Calculated properties

HfCrN2 (P-6m2), on the lattice of HfTiN2 by PBE -> calculated bandgap energy 0.0 eV
orthorhombic ordered Sn0.5Ge0.5 (Pmma) by GFN1-xTB (tight binding) -> isotropic shear modulus μ (Hill approximation) 20.94 GPa, E_Hill 56.83 GPa, Poisson's ratio (Hill) 0.357, H_V (empirical estimate) 3.161 GPa, v_L (polycrystal) 4.098 km/s, S-wave velocity of the polycrystalline material 1.931 km/s